DFT results

an O vacancy near the interface of amorphous SiO2 on amorphous InGaZnO4, 0.8 Å into the amorphous InGaZnO4 from interface 1, total charge 0, reaction: among the atoms of the O vacancy + H2, a step that breaks Ga-H, In-O, In-O, In-Si and O-H and forms Ga-H, In-O, In-O and Si-H by HISS (remark: one path at one site in one model; not checked against measurements) -> initial-state energy relative to the isolated neutral site and gas-phase H2 -0.47 eV, energy of the reaction-path end point relative to the neutral site and H2 at infinite separation -0.81 eV